DFT results

We ran rev-vdW-DF2 on monoclinic Hf₂SSe₂Te in Pm, #6 and found that its electronic DOS in a window of about ±0.4 eV centered on the Fermi energy is 0.101 states/eV per atom.
When a sheet of SnSeS in P1 (1 layer) is calculated with HSE06@PBE (remark: doubtful), the E_vac − E_VBM is 6.83 eV.